DFT results

compound & case & method & remark & average interatomic distance in the bonds that stretch [Å] \\
\hline
bare α-quartz SiO2(0001), closed by siloxane bridges & band of the Si-O stretch of O bonded to Hf and Si (mixed with the motion of the slab's own bonds; one mode per cell) at the reacting site after the step HfCl4 → HfCl3* + Cl*, simulation cell of 1.4 nm² & GGA-PBEsol & the product may have lower forms & 1.620 \\
Si(001)-(2×1) slab with the remaining surface sites passivated by hydrogen & band of the antisymmetric B-H stretch of BH2 bonded to Ge and Si (one mode per cell) at the reacting site after the step B2H6(g) → BH3* + BH3(g) (at the two atoms of one dimer (bare Si and bare Ge)), simulation cell of 2.4 nm² & GGA-PBEsol & the product may have lower forms & 1.208 \\